First-principles data

## I4/m Nb5Se4(110) on R3m MoS2(0001)
r²SCAN+rVV10 results
shortest distance across the interface: 2.95 angstrom
interface dipole barrier: -0.87 eV

## CuAlSe2(101) (I-42d)/Cu2ZnGeSe4(101) (I-42m) interface
r²SCAN+rVV10 results
work of separation W_sep: 1.39 J m-2
shortest distance across the interface: 2.36 angstrom
interface dipole barrier: -0.26 eV

## Ca2GeO4(100) (Pnma)/SrMg2As2(10-11) (P-3m1) interface
r²SCAN+rVV10 results
work of separation W_sep: 0.84 J m-2
shortest distance across the interface: 2.04 angstrom
interface dipole barrier: -1.75 eV

## CaGeO3/4H-SiC interface
r²SCAN results
remark: a learned potential made the glass
gate insulator density ρ_ins: 3.575 g/cc
high-frequency dielectric constant of the insulator: 2.900

## Sc5Pb3 on AlN(000-1)
r²SCAN with HSE06 band edges results
remark: this method failed its lab check
electron Schottky barrier: 1.80 eV
hole Schottky barrier: 3.81 eV

## ZrH on Si(110)
r²SCAN results
interfacial energy: -0.21 J m-2

## P4/nmm LaOCl(001) on Im-3m Ta(110)
r²SCAN+rVV10 results
remark: this method missed its lab check
zero-frequency relative permittivity of the film's bulk crystal in the out-of-plane direction: 10.5
bulk electronic dielectric constant of the film material normal to the interface: 3.95

## P21/c HfO2(10-1) on Pm-3m NiAl(110)
r²SCAN+rVV10 results
remark: an idealized interface; this method failed its lab check
inverse interface capacitance 1/Ci (ions relaxed): 0.6 m²/F
relaxed-ion EOT penalty: 0.2 angstrom